Computed values

Within HSE06, AlBiSe₃ (space group Ama2) is found to have an electronic part of the relative permittivity (ε_el) of 7.46, a n of 2.73, a n_max − n_min of 0.506, a below-gap reflectance of 0.215 and an α_el of 23.8 Å³ per formula unit.

barium zinc diphosphate (BaZnP₂O₇) (space group P1̄) was studied in r²SCAN, where its electronic part of the relative permittivity (ε_el) equals 2.84, its ε_0 − ε_∞ equals 5.93, its n equals 1.69, its n_max − n_min equals 0.047, its below-gap reflectance equals 0.065 and its α_el equals 13.1 Å³ per formula unit.

CaAg2TiS4 (space group I-42m) was studied in HSE06, where its electronic part of the relative permittivity (ε_el) equals 5.73, its n equals 2.39, its n_max − n_min equals 0.077, its below-gap reflectance equals 0.169 and its α_el equals 28.4 Å³ per formula unit.

PZT 75/25 (Pb₄Zr₃TiO₁₂) (space group I4mm) was studied in HSE06, where its electronic part of the relative permittivity (ε_el) equals 5.31, its n equals 2.30, its n_max − n_min equals 0.051, its below-gap reflectance equals 0.156 and its α_el equals 40.0 Å³ per formula unit.

O₉Rb₂Si₃Sn (space group P6₃/m) was studied in HSE06, where its electronic part of the relative permittivity (ε_el) equals 2.61, its n equals 1.62, its n_max − n_min equals 0.008, its below-gap reflectance equals 0.055 and its α_el equals 17.9 Å³ per formula unit.

Within HSE06, calcium zirconium trioxide (CaZrO₃) (space group R3̄) is found to have an electronic part of the relative permittivity (ε_el) of 3.61, a n of 1.90, a n_max − n_min of 0.116, a below-gap reflectance of 0.097 and an α_el of 7.59 Å³ per formula unit. As measured, CaZrO3 (orthorhombic perovskite, Pnma) has a refractive index of 2.06 (at 589 nm, greatest principal value).

Within HSE06, PtN2 (space group Pa-3) is found to have an electronic part of the relative permittivity (ε_el) of 14.6, a n of 3.82, a n_max − n_min of 0.000, a below-gap reflectance of 0.343 and an α_el of 5.48 Å³ per formula unit.

BaGd₂O₅Pt (space group P4/mbm) was studied in HSE06, where its electronic part of the relative permittivity (ε_el) equals 4.82, its n equals 2.20, its n_max − n_min equals 0.071, its below-gap reflectance equals 0.140 and its α_el equals 17.3 Å³ per formula unit.